With r2SCAN meta-GGA, we obtain for RbK2TiCl6 (R-3) a net magnetic moment μ of 0.1 μ_B/atom. Calculations on Te-site Bi (site 3 of 8) in HfZr2PtTe8 (P3m1) (1 out of 32) with r2SCAN+D3(BJ)+SOC (remark: doubtful) yield a DOS near E_F (about ±0.4 eV) of 0.263 states/eV per atom. Calculations on Hg2ZnTe3(100) surface (I-4m2) (11.2 Å thick) with TM yield an electron affinity (EA) of 4.1 eV. Calculations on the (001) surface of Ti2CrCN2 (Immm) (13.3 Å film) with r2SCAN meta-GGA yield a WF of 3.3 eV. Calculations on a freestanding sheet of platinum(IV) selenide (R-3m) (layer number N = 1) with r2SCAN+D3(BJ) yield an electron affinity (EA) of 4.4 eV. With r2SCAN+rVV10, we obtain for CaYTeSe(11-20) surface (R3m) (6.3 Å thick) a DOS near E_F (about ±0.2 eV) of 0.487 states/eV per atom. With r2SCAN+SOC, we obtain for Ta2Sn (I4/mmm) a DOS near E_F (about ±0.4 eV) of 0.418 states/eV per atom. Calculations on Co2Hf3Si4 (C2/m) with PET-OMat-S (machine-learned potential) yield a formation energy per atom of -0.8 eV per atom. Calculations on the (110) surface of WMnFeAl (F-43m) (4.1 Å film) with PBEsol+SOC yield a DOS near E_F (about ±0.2 eV) of 1.143 states/eV per atom, a maximum spin magnetic moment on a single atom of 1.732 μ_B and a maximum magnitude of the site-projected orbital moment of 0.042 μ_B. With r2SCAN meta-GGA, we obtain for a neutral vacant N site (site 7 of 8) in In3GaAl4N8 (P3m1) (vs. pure elements, 48 atoms/cell) a formation energy of 1.9 eV. With MACE-MPA-0 (machine-learned potential), we obtain for Sr-site Rb (5-fold site) in Sr3Sn2O7 (Cmcm) (1 out of 6) a substitution energy E_sub of 4.4 eV. With MS-PBEl, we obtain for HfV3C4 (R-3m) a DOS near E_F (about ±0.4 eV) of 0.448 states/eV per atom.